Calculated properties

formula; space group; case; theory; remark; isotropic ¹⁷⁷Hf hyperfine coupling a [MHz]; axial ¹⁷⁷Hf hyperfine coupling b (A∥ = a + 2b) [MHz]
monoclinic hafnium dioxide; -; O vacancy defect adjacent to a substitutional Nb impurity at the Hf site, charge +2, spin 1/2, on the O site with 3 Hf at a mean 2.08 Å, about C1 symmetry, nucleus: Hf with 7 O at 2.04 to 2.27 Å, 3.42 Å from the atom with the most spin; r2SCAN on HSE06 geometries; "hardly checked against measurements for such a metal; the isotropic part lacks core polarization"; 10.4; 0.41
HfSiO4; I41/amd; B on Si's site next to N on O's site, charge +3, spin 1/2, about C1 symmetry, nucleus: Hf with 8 O at 2.06 to 2.59 Å, 3.37 Å from the atom with the most spin; DD-PBE0 on HSE06 geometries; the isotropic part lacks core polarization; 11.6; 1.67